TiSiC2 (R3m), (0001) plane strained biaxially by +2% by HSE06 hybrid DFT → volume 11.9 Å³ per atom
VCoSi (F-43m) by HSE06 hybrid DFT → calculated smallest direct gap 2.001 eV, shear modulus (Hill average) 120.5 GPa, Young's modulus (Hill average) 305.6 GPa, elastic constant C11 373.6 GPa, elastic constant C12 142.5 GPa, elastic constant C44 123.9 GPa